Task: estimate the PBEsol on r²SCAN+rVV10 geometries result for LaScO3 crystallized in a perovskite lattice ((111) film at 0% biaxial strain, space group Pnma, pseudocubic axes a ≤ b ≤ c) (remark: not checked against measurements; functionals give different space groups).
Answer: mean Born effective charge of O along a -2.67 e, mean Born effective charge of O along b -2.79 e and mean Born effective charge of O along c -2.79 e

Task: estimate the r²SCAN+rVV10 result for a gain peak (mostly the antisymmetric N-H stretch of NH2 bonded to Hf and Si) in the infrared difference spectrum (after less before, reacting groups only, field normal to the surface, 20 cm-1 line width) of the step N-H* + Hf(NMe2)4 → N-Hf(NMe2)3* + HNMe2 on β-Si3N4(0001) functionalized with NH2 at 6.0/nm² and NH at 6.0/nm² (simulation cell of 1.5 nm²) (remark: such values missed their lab check in r2SCAN+rVV10; the product may have lower forms).
Answer: harmonic wavenumber 3524 cm-1

Q: What does ωB97M-V/SMD//B3LYP-D4 give for Si–H oxidation in Si(GeH3)2(SiH3)–H (SiGe cluster model) by H2O2(aq) (stepwise oxidative pathway, 1 M etchant, 3 added explicit waters) (remark: this method missed its lab check)?
A: The gas-phase electronic part of the Gibbs energy barrier at 25 °C is 69.5 kJ/mol, the continuum solvation part of the Gibbs energy barrier at 25 °C is 31.6 kJ/mol, the zero-point part of the Gibbs energy barrier at 25 °C is -6.5 kJ/mol, the thermal enthalpy part of the Gibbs energy barrier at 25 °C is 2.6 kJ/mol and the entropic (-TΔS) part of the Gibbs energy barrier at 25 °C is 47.1 kJ/mol.

Task: estimate the harmonic transition-state theory on rev-vdW-DF2 result for the decomposition of adsorbed Ir(CH3C(CH2)CH3)(CO)3 to adsorbed Ir(CO)3 and CH3C(CH2)CH3 species on the Al/Ir-terminated (110) surface of IrAl (remark: this method missed its lab check on barriers; no saddle, and the path may rise further).
Answer: log10 of the forward rate constant in s⁻¹ (200 °C) 11.4, log10 of the forward rate constant in s⁻¹ (300 °C) 11.7, log10 of the forward rate constant in s⁻¹ (400 °C) 11.9 and log10 of the backward rate constant in s⁻¹ (300 °C, per site at unit coverages) 7.2

Q: What does rev-vdW-DF2//r²SCAN+rVV10 give for the reaction H* + H* → H2(g) (recombinative desorption) at two neighbouring top atoms (Ge-H and Ge-H) on H-terminated Ge(111) (surface supercell of 1.25 nm²) (remark: r2SCAN+rVV10 missed its lab check on barriers)?
A: The activation barrier is 1.44 eV and the reverse barrier (from the adsorbed products) is 0.06 eV.

Task: estimate the r²SCAN+SOC + Boltzmann transport with a constant mean free path result for hexagonal Zr5AlPb3 (P6_3/mcm, no. 193) (r2SCAN-optimized geometry) (remark: not checked against measurements).
Answer: transverse orbital magnetoresistance Δρ/ρ (averaged over three axes, with field times mean free path at 100 T nm) 4.0 %, transverse orbital magnetoresistance Δρ/ρ (averaged over three axes, with field times mean free path at 1000 T nm) 77 %, longitudinal orbital magnetoresistance Δρ/ρ (averaged over three axes, with field times mean free path at 100 T nm) 1.4 % and longitudinal orbital magnetoresistance Δρ/ρ (averaged over three axes, with field times mean free path at 1000 T nm) 23 %

Q: What does r2SCAN give for polar orthorhombic (Pca21) HfO2 with Sr on 6.25% of the cation sites and compensating vacancies on 3.12% of the O sites ((111) film at -2% biaxial strain, one quasi-random Hf30Sr2O62 cell, single domain, axis 1 the long one and 3 along the polarization as counted from fluorite) (remark: not checked against measurements)?
A: The elastic constant C11 is 383 GPa, the elastic constant C22 is 378 GPa, the elastic constant C33 is 381 GPa, the elastic constant C23 is 129 GPa, the elastic constant C13 is 128 GPa and the elastic constant C12 is 156 GPa.

Task: estimate the ωB97X-D3(BJ) result for gaseous BO(OH)⁺ (doublet, cation of: hydroxooxoboron).
Answer: shortest B-O distance (center to ligand) 1.250 Å, longest B-O distance (center to ligand) 1.314 Å and O-B-O angle 175 degrees

Q: What does r²SCAN+rVV10 give for Na single atom + V_S(top) in free-standing 1T-SnS2 monolayer (adsorption minimum, atom coming from beneath the sheet)?
A: The Bader charge of Na is 0.90 e, the Hirshfeld moment of Na is 0.01 μB, the net spin moment is 1 μB and the shortest Na-S distance is 2.71 Å.

Task: estimate the r²SCAN+rVV10 result for a free-standing (001) film of 6 cation layers cut from tetragonal (P42/nmc) ZrO2 (indexed on a 3.6 × 3.6 × 5.2 Å cell, with 2 HCl taken up on each face per 26 Å² cell) (remark: not checked against measurements).
Answer: mean bond length of Cl bound to 1 cation (at the surface) 2.49 Å, mean Bader charge of Cl bound to 1 cation (at the surface) -0.66 e, mean bond length of O bound to 4 cations (at the surface) 2.22 Å, mean Bader charge of O bound to 4 cations (at the surface) -1.33 e, mean bond length of OH bound to 2 cations (at the surface) 2.09 Å and mean Bader charge of OH bound to 2 cations (at the surface) -0.65 e

Q: What does scalar-relativistic r²SCAN give for a two-atom system of uncharged He and Sr in free space (lowest electronic state found, relative to the separated-atom limit) (remark: not checked against measurements)?
A: The interaction energy (0.7 Å apart) is 78.60 eV, the interaction energy (0.8 Å apart) is 51.98 eV, the interaction energy (0.9 Å apart) is 35.74 eV, the interaction energy (1 Å apart) is 25.12 eV, the interaction energy (1.1 Å apart) is 17.78 eV and the interaction energy (1.2 Å apart) is 12.58 eV.

Task: estimate the ωB97X-D3(BJ) result for the gas-phase abstraction reaction of SiHCl3 with SiH3 to give SiHCl2 and SiH3Cl.
Answer: reaction entropy at 298 K and 1 bar 16.3 J/(mol K) and zero-point contribution to the reaction enthalpy 5.2 kJ/mol

Task: estimate the RPBE//PBE0-D3(BJ) result for the gas-phase reaction AlH2(N(CH3)2) → AlH2(CH3NCH2) + H (remark: not checked against measurements).
Answer: reaction enthalpy at 298 K 345.5 kJ/mol

Task: estimate the HSE06 ΔSCF on r²SCAN geometries result for an O atom (neighbours Zn at 1.83 Å (which has 3 O), Ga at 1.93 Å (5 O), In at 2.07 Å (5 O); 2.55 Å from the defect) at interstitial H (charge -1; as H on metal; nearest metals Zn at 1.7 Å, Ga at 1.8 Å, In at 2.6 Å, Ga at 3.2 Å and Zn at 3.2 Å) in non-crystalline In–Ga–Zn oxide with [In]:[Ga]:[Zn] = 3:1:2 (remark: not checked against measurements; a learned potential made the glass; usually not the lowest form at this charge; without the cell's charged background, about 0.2 eV higher per unit of positive charge).
Answer: core-level O 1s binding-energy shift (relative to its element's mean in the defect-free film) -0.70 eV

Q: What does DD-PBE0 on r²SCAN geometries give for Ir interstitial in hydrogenated amorphous silicon nitride (a-SiN:H, 20 at.% H) (in charge state -1, E_F = (E_VBM + E_CBM)/2, averaged over the most favourable site per cell) (remark: not checked against measurements; the glass is a bond-switching model)?
A: The solution energy (against a free Ir atom) is -5.14 eV.

Task: estimate the RPBE + dilute-defect thermodynamics result for interstitial Zr in ZrSi (Cmcm) (in an open site, not as a dumbbell, lowest such form found) (remark: not checked against measurements).
Answer: effective (Arrhenius) formation energy at 300 °C (stoichiometric crystal) 8.72 eV, effective (Arrhenius) formation energy at 300 °C (0.2 at.% excess Si) 10.16 eV and effective (Arrhenius) formation energy at 300 °C (0.2 at.% excess Zr) 6.62 eV